DFT results

Crystal	Symmetry	Theory	Result	lab value
Rb₂AgCoCl₆	Fm-3m	r2SCAN+rVV10	mass per unit volume 3.87 g/cc; ΔE vs. competing phases 8 meV/atom; cohesive energy 3.24 eV/atom	-
LuNi₄B	P6/mmm	DFT-PBE	mass per unit volume 9.54 g/cc; ΔE vs. competing phases -24 meV/atom; cohesive energy 5.40 eV/atom; D(EF) 0.41 per eV per atom	-
CrSe2	P-3m1	r2SCAN+rVV10	mass per unit volume 5.74 g/cc; ΔE vs. competing phases 43 meV/atom; cohesive energy 3.70 eV/atom; D(EF) 0.49 per eV per atom	-
MgTiF₆ (magnesium fluorotitanate)	Fm-3m	DFT-PBE	mass per unit volume 2.62 g/cc; ΔE vs. competing phases -63 meV/atom; cohesive energy 5.20 eV/atom	-
BaSrHf₂Te₆	Pmn2₁	r2SCAN+rVV10	mass per unit volume 6.90 g/cc; ΔE vs. competing phases 28 meV/atom; cohesive energy 4.65 eV/atom	-
YPtP	P6₃/mmc	DFT-PBE	mass per unit volume 9.07 g/cc; ΔE vs. competing phases 10 meV/atom; cohesive energy 5.77 eV/atom; D(EF) 0.46 per eV per atom	-
SmPtGe	Imm2	DFT-PBE	mass per unit volume 11.25 g/cc; D(EF) 0.64 per eV per atom	-
NaCrAs	P4/nmm	DFT (r2SCAN)	mass per unit volume 4.22 g/cc; ΔE vs. competing phases -18 meV/atom; cohesive energy 2.92 eV/atom; D(EF) 0.53 per eV per atom	-
stannite copper cadmium tin selenide	-	DFT (r2SCAN)	mass per unit volume 5.70 g/cc; ΔE vs. competing phases 7 meV/atom; cohesive energy 3.23 eV/atom	density = 5.75 g/cm³ (tetragonal, experimental density)
rocksalt calcium sulphide	-	DFT (r2SCAN)	mass per unit volume 2.59 g/cc; cohesive energy 4.98 eV/atom	density = 2.602 g/cm³ (rock salt, 298 K, X-ray density), cohesive energy = 925 kJ/mol (heats of formation)
Ti₅Se₈	P-3m1	DFT-PBEsol	mass per unit volume 5.59 g/cc; D(EF) 0.67 per eV per atom	-
Sr2LaOsO6	P-1	DFT (r2SCAN)	mass per unit volume 6.79 g/cc; ΔE vs. competing phases 7 meV/atom; cohesive energy 5.92 eV/atom	-